formula & space group & system & method & remark & result \\
\hline
MoO(C6H6)(ads) → Mo(C6H6)(ads) + O(ads) on Mo(110) at an O precoverage of 10.7 nm⁻² & - & slab area 1.12 × 10⁻¹⁴ cm² per cell & harmonic transition-state theory on r2SCAN+rVV10//rev-vdW-DF2 & the same calculation in rev-vdW-DF2 missed its lab check on clean surfaces' barriers; the layer rearranges into a higher form than its reference, and a lower one may exist; the layer has a lower arrangement that the search missed; the barrier may be far too high, as the path may not begin at the reactant's lowest pose; may be too fast, as any rise to the separated fragments isn't counted & log10 of the forward rate constant in s⁻¹ at 200 °C -6.4; log10 of the forward rate constant in s⁻¹ at 300 °C -2.9; log10 of the forward rate constant in s⁻¹ at 400 °C -0.5 \\
transition state of the gas-phase reaction Hf(CH3O)(MeCp)2(CH3) + SiH(NH2)3 → HfH(CH3O)(MeCp)(CH3) + Si(NH2)3(cyclo[C(CH3)CHCHCHCH]) & - & singlet path; second reactant: a molecular model of a hydride on nitride; surface modeled: silicon nitride & ωB97X-D3(BJ) & another of the model's groups binds in the highest saddle, which may lie too low & distance between the Si and C atoms of the bond being made 2.23 Å; Mayer bond order of the incipient Si···C bond 0.56 \\
amorphous Ga-Zn oxide (Ga:Zn = 1:5) & - & O atom (bonded to 4 Zn; 3.25 Å from the defect) at an O vacancy holding one H (charge -1; as H on metal; the missing O was bonded to 4 Zn; nearest metals Zn at 1.9 Å, Zn at 2.0 Å, Zn at 2.1 Å, Zn at 2.2 Å and Zn at 3.4 Å) & r²SCAN & such values missed their lab check; a learned potential made the glass; it may ionize in a larger cell; metals trap two of the electrons, and in HSE06 such forms are almost never as stable as charge +1 & ¹⁷O quadrupole coupling C_Q (eQV_zz/h) -1.10 MHz; asymmetry parameter η of the electric field gradient tensor 0.63 \\
amorphous InZnO_x (In/Zn = 1/3) & - & O atom (bonded to 1 In and 3 Zn; 3.53 Å from the defect) at interstitial H (charge -1; as a hydroxyl; nearest metals In at 2.4 Å, In at 2.5 Å, Zn at 2.6 Å, Zn at 2.8 Å and In at 3.0 Å) & HSE06 on r2SCAN geometries & such values missed their lab check; a learned potential made the glass; it may ionize in a larger cell; metals trap two of the electrons, and in HSE06 such forms are almost never as stable as charge +1 & ¹⁷O quadrupole coupling C_Q (eQV_zz/h) -2.07 MHz \\
the aqueous conversion of [Co(SO4)(OH)(H2O)4] (octahedral, singlet, ligand bound by 1 sulfuryl O) to [Co(SO4)(OH)(H2O)3] (octahedral, quintet, ligand bound by 2 sulfuryl O) & - & balanced by liquid water; ligand, in any protonation state: sulfate & PBE0-D3(BJ)/SMD//B3LYP-D4 with no outer waters & not checked against measurements & standard Gibbs free energy change at 25 °C -19.4 kJ mol⁻¹ \\
Cu at the Σ3 (112)[1-10] symmetric tilt grain boundary in fcc Al & - & substituting for Al, 5.12 solute atoms per nm² & LAK + Landauer transport & the same calculation in r2SCAN missed its lab check on pure metals' clean boundaries; may not be converged & segregation-induced change in GB specific resistance 0.073 fΩ m²; areal resistance 0.423 fΩ m²; R̄ 37.0 %; area-normalized Landauer conductance 0.8732 ×10¹⁵ S/m² \\
α-cristobalite SiO2(101) slab bearing 4.9 single silanols (≡Si-OH) per square nanometer of surface & - & band of the antisymmetric Si-Cl stretch of Cl bonded to Si (2 modes per cell) at the reacting site after the step O-SiMe3* + SiCl4 → O-SiCl3* + SiMe3Cl (earlier: SiMe3(NMe2) binds at O-H and loses NMe2 as HNMe2), computational cell 1.6 nm² in area & r2SCAN+rVV10 & not checked against measurements; the product may have lower forms & infrared band strength per cell for out-of-plane polarisation 0.4 km/mol \\
homogeneous gas-phase protolytic reaction between Pt(NH2)2F4 and NH3 producing Pt(NH2)3F3 and HF & - & - & transition-state theory with Eckart tunneling on PBE0-D3(BJ)//ωB97X-D3(BJ) & the same calculation in ωB97M-V missed its lab check on rates; spin-contaminated; a species has a lower, rearranged form; part of the path wasn't followed, so the barrier may be higher & log10(k∞/cm³ molecule⁻¹ s⁻¹) at 100 °C -24.4; log10(k∞/cm³ molecule⁻¹ s⁻¹) at 200 °C -22.3; log10(k∞/cm³ molecule⁻¹ s⁻¹) at 300 °C -21.0; log10(k∞/cm³ molecule⁻¹ s⁻¹) at 400 °C -20.0 \\
reaction Rh(C2H4)2(Cp)* → Rh(cyclo[CCHCHCHCH])(C2H4)2* + H* on Rh(211) precovered with 7.3 CO per nm² & - & slab area 1.78 × 10⁻¹⁴ cm² per cell & optB88-vdW//rev-vdW-DF2 & the same calculation in rev-vdW-DF2 missed its lab check on clean surfaces' barriers & TS energy vs. gas-phase reactant -0.90 eV \\
HfS2 (P-3m1) with Br on 1.04% of the S sites (3.1×10²⁰ cm⁻³) & - & bulk layered crystal, periodic array of neutral dopants, at the undoped r2SCAN+rVV10 lattice & r2SCAN+rVV10 & not checked against measurements & mean Δa/a0 (free cell) 0.047 %; Δc/c upon cell relaxation 0.198 %; lattice strain perpendicular to the c axis upon cell relaxation -0.028 %; doping-induced linear strain coefficient β (ε = βN) 1.53 Å3; computed lattice-strain contribution to the doping-induced band gap change 0.007 eV \\
wurtzite AlN & - & Ag_{Al}, charge +1, spin 3/2, about C3v symmetry, nucleus: Al with 4 N at 1.88 to 1.89 Å, 3.14 Å from the atom with the most spin, mean of 3 alike & HSE & - & ²⁷Al nuclear quadrupole coupling constant (NQCC) 3.24 MHz; ηQ 0.05; site spin magnetisation (Voronoi-cell integration) 0.001 electrons; PAW-sphere s spin population of the atom -0.001 electrons; site-projected net spin of p character (PAW sphere) -0.002 electrons; Nd↑ − Nd↓ in the atom's PAW sphere 0.003 electrons \\
substitutional Nb replacing one Ti atom at a depth of 2.2 Å beneath the TiN(100) surface & - & - & rev-vdW-DF2 & this method missed its lab check on pure metals; run without spin, though it may be magnetic; reference state: run without spin, though it may be magnetic & E_segr from a like site at 4.2 Å depth to this site (negative if exothermic) -0.01 eV \\
alpha-CaF2 & - & La_{Ca}–Na_{Ca} center, lowest-energy structure taken separately for each charge & HSE & not checked against measurements & relaxation volume for q = +1, EF at the VBM 12.9 Å3; trace of the relaxation volume tensor for q = +1, EF at the CBM 25.1 Å3 \\
ZrSiO4 & I41/amd & F on O's site next to a vacancy of Zr, in its lowest form at each charge & HSE & not checked against measurements & minimum principal component of the elastic dipole tensor, charge state -1, Fermi level at the valence band maximum (positive for expansion) -0.1 eV; middle eigenvalue of the elastic dipole tensor, charge state -1, EF at the valence band maximum (positive for lattice expansion) 10.0 eV; maximum principal elastic dipole, charge -1, EF − E_VBM = 0 (positive for expansion) 16.6 eV \\
reaction 7/11 ZrSi2(s) + SiH3N(CH3)2(g) → 1/11 Si3N4(s) + 2 SiC(s) + 7/11 ZrN(s) + 9/2 H2(g) & - & - & RPBE//rev-vdW-DF2 & not checked against measurements & reaction energy (electronic) -0.78 eV; reaction free energy at 200 °C with each gas at 1 bar -3.07 eV; reaction free energy at 300 °C with each gas at 1 bar -3.39 eV; reaction free energy at 400 °C with each gas at 1 bar -3.73 eV \\
gas-phase dissociation MgPhCl⁻ → MgPh + Cl⁻ & - & - & ωB97M-V//ωB97X-D3(BJ) & not checked against measurements & dissociation energy at 0 K 2.00 eV \\
gas-phase reaction of CuI with CH3CH(CH3)OH giving Cu(CH3CH(CH3)O) and HI & - & - & collision-limit rate theory on PW6B95-D3(BJ)//ωB97X-D3(BJ) & the same calculation in ωB97M-V missed its lab check on rates; no saddle was found, and the real rate may be far lower; the pair may be trapped as a complex & base-10 logarithm of an upper limit to the limiting high-pressure rate constant k∞ in cm³ molecule⁻¹ s⁻¹ at 100 °C -33.3; base-10 logarithm of an upper limit to the limiting high-pressure rate constant k∞ in cm³ molecule⁻¹ s⁻¹ at 200 °C -28.4; base-10 logarithm of an upper limit to the limiting high-pressure rate constant k∞ in cm³ molecule⁻¹ s⁻¹ at 300 °C -25.3; base-10 logarithm of an upper limit to the limiting high-pressure rate constant k∞ in cm³ molecule⁻¹ s⁻¹ at 400 °C -23.0 \\
gaseous TaCl(OMe) & - & name: chloro(methoxo)tantalum & binary-encounter-Bethe (BEB) theory on G0W0 levels//ωB97X-D3(BJ) & not checked against measurements; a ground state's spin is unsure; spin-contaminated & electron-impact ionisation rate coefficient for Maxwellian electrons at kT = 2 eV 1.2e-15 m³/s; electron-impact ionisation rate coefficient for Maxwellian electrons at kT = 3 eV 6.3e-15 m³/s; electron-impact ionisation rate coefficient for Maxwellian electrons at kT = 5 eV 2.9e-14 m³/s; electron-impact ionisation rate coefficient for Maxwellian electrons at kT = 10 eV 1.2e-13 m³/s \\
reaction Hf(cyclo[CCHCHCHCH])Cp(NH)Cl* → HfCp(NH)Cl* + cyclo[CCHCHCHCH]* on Hf/N-terminated HfN(100) & - & - & rev-vdW-DF2 & this method puts whole depositions too far uphill & reaction energy at infinite separation of the adsorbed species 0.30 eV \\
hexagonal La2O3 & P-3m1 & Be on La's site next to a vacancy of La, in the lowest form on its migration path & GGA-PBEsol & the pair may not be bound; a rival form or path lies close; not checked against measurements & relaxation volume for q = -4, EF at the VBM 2.0 Å3; trace of the relaxation volume tensor for q = -4, EF at the CBM 0.7 Å3 \\
amorphous InZnO_x (In/Zn = 1/2) & - & O atom (bonded to 2 In and 1 Zn; 1.65 Å from the defect) at interstitial H (charge +1; as a hydroxyl; nearest metals Zn at 2.2 Å, Zn at 2.5 Å, In at 2.6 Å, In at 2.6 Å and In at 2.8 Å) & HSE06 on r2SCAN geometries & such values missed their lab check; a learned potential made the glass & ¹⁷O quadrupole coupling C_Q (eQV_zz/h) 3.85 MHz \\
polar orthorhombic (Pca21) Hf0.25Zr0.75O2 with Sr on 3.12% of the cation sites and compensating vacancies on 1.56% of the O sites & - & stress-free, one quasi-random Zr24Hf7SrO63 cell, uniform polarization reversal through the tetragonal structure & r²SCAN & the same calculation in r2SCAN+rVV10 missed its lab check; real films switch at far lower fields & Ec (intrinsic, max. path slope, forward) 9.6 MV/cm; Ec (intrinsic, max. path slope, backward) 5.9 MV/cm \\
NiAl & #221 & La_{Ni}, chemical potentials bounded by the elemental phases or spontaneous vacancy formation, competing compounds not considered & PBEsol on r2SCAN geometries & not checked against measurements; may not be converged with the cell's size & solution energy of La under Ni-rich conditions, relative to bulk La 5.72 eV; solution energy of La under Al-rich conditions, relative to bulk La 4.60 eV \\
Ni & #225 & interstitial S (S_{i}) diffusion, FM order, H2S/H2 atmosphere with 1 bar of each gas, extrapolated from the dilute limit with compound formation suppressed & PBEsol + harmonic transition-state theory on rescaled RPBE geometries and vibrations & not checked against measurements & log10 permeability in atoms/(m·s) at 100 °C -21.1; log10 permeability in atoms/(m·s) at 400 °C -2.5; log10 permeability in atoms/(m·s) at 800 °C 6.3 \\
one S atom on free-standing monolayer h-BN with a six-atom hole (one ring) whose 6 rim atoms each carry one H & - & where it lands & r2SCAN+rVV10 & - & perpendicular distance to the sheet mid-plane 1.91 Å; atoms-in-molecules (Bader) charge of the sulfur atom -0.24 e; S magnetic moment integrated in the PAW sphere 0.00 μ_B; distance d(S–N) from the guest S to the sheet's closest N 1.85 Å; distance d(S–B) from the guest S to the sheet's closest B 1.98 Å; maximum displacement of the membrane atoms 0.72 Å \\
oxygen-vacancy–nitrogen complex near the interface of an amorphous HfO2 film on amorphous In3GaZn2O8 & - & in the amorphous In3GaZn2O8, 6.4 Å away from interface 1 & HSE & one site in one model; the glass itself may hold the carrier; the defect moves or rebonds away from this site; includes a wider rearrangement of the stack; its depth differs with its charge; this method missed its lab check & trap energy ET − EV for the +4/+2 transition, with respect to the a-In3GaZn2O8 valence band 1.34 eV \\
aqueous Sc(OH)F(H2O)-OSc(OH)2(H2O) + HF reaction (Sc–O cleavage, Sc2O3 cluster model) & - & with 3 extra explicit water molecules and 1 M etchant, route where the new group first attaches to the metal & ωB97M-V/SMD//B3LYP-D4 & this method missed its lab check; the metal has fewer neighbors than in many solids, so may react far more easily than its film; the metal may hold too few waters; ωB97M-V's barriers on metals are below measured ones; forms with a further bridge, which can be much lower, were left out & Gibbs free energy barrier at 25 °C (largest rise from the reactants or any preceding minimum) 50.4 kJ mol⁻¹; log10 of the Eyring rate constant per bond (s⁻¹) at 25 °C and 1 M etchant 4.0 \\
gas-phase transition state leading from Pt(CH2CHCH2)2 and N2H4 to the oxidative-addition product Pt(CH2CHCH2)2(NH2)2 & - & on the S = 0 spin surface & ωB97X-D3(BJ) & spin-contaminated & d(N–N) of the breaking bond 2.03 Å; MBO(N–N) for the bond being broken 0.57; shorter forming Pt-N bond length 2.02 Å; Mayer BO of the shorter forming Pt-N bond 0.68; interatomic distance of the longer forming Pt-N bond 2.23 Å; Mayer bond order of the longer forming Pt–N bond 0.50 \\
6-atom Ru cluster on β-Si3N4(10-10) with 4.5 NH2 and 4.5 NH per nm² & - & unreacted with the surface & r2SCAN+rVV10 & this method missed its lab check; the flat form isn't level & E(heaped or upright) − E(flat-lying) -3.11 eV \\
ZrN & #225 & Ar_{i}, Ar displaces one N atom and takes its lattice site, in equilibrium with Ar at 1 bar, neglecting compound formation & PBEsol on rescaled r2SCAN geometries & not checked against measurements; the small cell strains the interstitial, raising its energy & log10 of the equilibrium concentration of dissolved Ar in atoms per host atom at 100 °C -174.7; log10 of the equilibrium concentration of dissolved Ar in atoms per host atom at 400 °C -99.8; log10 of the equilibrium concentration of dissolved Ar in atoms per host atom at 800 °C -65.0 \\
bixbyite Y2O3(111) with a bridging hydroxyl coverage of 3.1 OH/nm² & - & reaction O-Y(C5H5)2* + H2O → O-Y(C5H5)(OH)* + CpH (co-reactant's ligand exchange; following O-H* + YCp3 → O-Y(C5H5)2* + CpH; the grafted Y is bonded to one O and one OH of the surface), slab model with a 1.94 nm² lateral cell & r2SCAN+rVV10 & - & ZPE correction to the activation barrier, relative to the adsorbed state -0.14 eV; zero-point vibrational energy (ZPVE) correction to the TS energy, relative to the separated reactants -0.06 eV; change in zero-point energy on adsorption, before reaction 0.08 eV; difference in zero-point energy between the separated products and the separated reactants (products minus reactants) 0.00 eV \\
first transition state in the aqueous cleavage of the In-O bond of In(OH)2(H2O)-OGa(OH)2(H2O) (a cluster model of an oxide of In, Ga, Zn or Sn, such as IGZO or ITO) by oxalic acid & - & 3 further explicit waters, etchant at 1 mol/L, a path on which the metal first binds the new group; at this point: In-O forms and H transfer & B3LYP-D4/C-PCM & - & distance between the central In and the leaving O 2.093 Å; magnitude of the unstable-mode frequency 78 cm^-1; internuclear distance of the nascent In–O bond 2.926 Å; ∠(forming bond, bond to LG) 80 ° \\